Simulation summary

Crystal	Space group	Case	Theory	Remark	log10 permeability in atoms/(m·s) at 100 °C	log10 permeability in atoms/(m·s) at 400 °C	log10 permeability in atoms/(m·s) at 800 °C
hafnium diboride (HfB2)	P6/mmm	interstitial Cl diffusion, in the fastest direction, along [001], under 1 bar of Cl2, as if the solution stayed dilute and no compound formed	r2SCAN + harmonic transition-state theory	not checked against measurements	-164.1	-83.0	-45.4
WN	Pm-3m	He migration by the interstitial mechanism, under 1 bar of He, as if the solution stayed dilute and no compound formed	r2SCAN+rVV10 + harmonic transition-state theory on rescaled r2SCAN geometries and vibrations	not checked against measurements; one saddle of the network is mostly a move of host atoms, with an assumed prefactor; a lower path may have been missed	-76.5	-35.2	-16.1